DFT results

polar orthorhombic (Pca21) Hf0.5Zr0.5O2 with Y on 12.5% of the cation sites and compensating vacancies on 3.12% of the O sites, (111) film at 0% biaxial strain, one quasi-random Hf14Zr14Y4O62 cell, uniform polarization reversal through the tetragonal structure
functional: HSE06 on r2SCAN+rVV10 geometries
remark: not checked against measurements; the reversed state isn't stable
E_b to reach the tetragonal phase: 19.3 meV per formula unit

polar Pca2₁ Hf0.5Zr0.5O2 containing Ga on 12.5% of cation sites together with compensating O-site vacancies on 3.12% of O sites, 0% biaxially strained (111) film, disorder represented by a single Hf14Zr14Ga4O62 SQS, concerted polarization flip along the tetragonal pathway
functional: r2SCAN+rVV10
remark: not checked against measurements; the tetragonal structure is distorted; the reversed state isn't stable
E_b to reach the tetragonal phase: 13.8 meV per formula unit

Al,Gd-codoped polar orthorhombic (Pca2_1) Hf0.5Zr0.5O2 with Al on 6.25% and Gd on 6.25% of the cation sites and compensating vacancies on 3.12% of the O sites, stress-free, one Hf14Zr14Al2Gd2O62 SQS, homogeneous ferroelectric reversal along the tetragonal-mediated path
functional: HSE06 on r2SCAN+rVV10 geometries
remark: not checked against measurements; the tetragonal structure is distorted; the reversed state isn't stable
E_b to reach the tetragonal phase: 5.9 meV per formula unit

polar orthorhombic Pca2_1 phase of HfO2 with 12.5% of its cations replaced by La plane by plane in adjacent planes normal to its a axis and 3.12% of its O sites vacant for charge compensation, stress-free Hf28La4O62 supercell, uniform ferroelectric switching through the tetragonal phase
functional: HSE06 on r2SCAN+rVV10 geometries
remark: not checked against measurements; the tetragonal structure is distorted; the reversed state isn't stable
E_b to reach the tetragonal phase: 41.8 meV per formula unit

polar orthorhombic (Pca21) ZrO2 with Ge on 6.25% of the cation sites and Ce on 6.25% of the cation sites, stress-free, one Zr28Ge2Ce2O64 SQS, homogeneous ferroelectric reversal along the tetragonal-mediated path
functional: r2SCAN+rVV10
remark: not checked against measurements; the reversed state isn't stable
E_b to reach the tetragonal phase: 2.3 meV per formula unit